First-principles data

crystal	case	functional	remark	calculated mean energy of the majority-spin Pb s level in the gap relative to the VBM [eV]	calculated minimum energy of the majority-spin Pb s impurity band in the band gap, measured from the valence-band edge [eV]	calculated top of the majority-spin-channel Pb s defect band in the gap, referenced to the VBM [eV]	filling fraction of the majority-spin Pb s state in the bandgap [%]	Pb weight of the majority-spin Pb s gap level [%]
β-Ga2O3 (C2/m) with Pb on 1.67% of the Ga sites (6.3×10²⁰ cm⁻³)	periodic array of neutral dopants, site beside 6 O, at the undoped r2SCAN lattice, site symmetry m, no spin-orbit coupling	TASK on r2SCAN geometries	not checked against measurements; another form is close in energy, and other methods may prefer it	2.38	2.33	2.40	100	39
lead-doped R3m InGaZnO4 with a dopant concentration of 3.1×10²¹ cm⁻³ (25% of the indium sites)	crystal with Ga and Zn in separate layers, periodic array of neutral dopants, at the undoped r2SCAN lattice, no spin-orbit coupling	HSE06 on r2SCAN geometries	not checked against measurements; its carriers are neither clearly free nor bound	2.19	2.17	2.21	100	39